Simulation summary

With rev-vdW-DF2, we obtain for Pd in place of one Al atom 5.3 Å below the Al-terminated Al3Ta(110) surface a perpendicular height of palladium measured from the outermost atoms of the clean surface of -5.37 Å, a shift of Pd from its lattice site of 0.03 Å, a distance from the palladium atom to its nearest aluminum neighbor of 2.64 Å, a distance from the palladium atom to its nearest tantalum neighbor of 2.92 Å, an AIM atomic charge q_Pd of -1.86 e and a maximum host-atom displacement of 0.12 Å.